Crystal, Space group, Theory, Pd–F nearest-neighbor distance [Å], Na–F nearest-neighbor distance [Å], K–F nearest-neighbor distance [Å]
cubic KNa4Pd3F12, Im-3, r2SCAN, 1.96, 2.25, 2.97